DFT results

With r2SCAN, we obtain for Hf4ZrTiN2 [Cmmm] ((1+1) SL) a mean distance from Ti to its 2 nearest neighbours of 2.378 Å.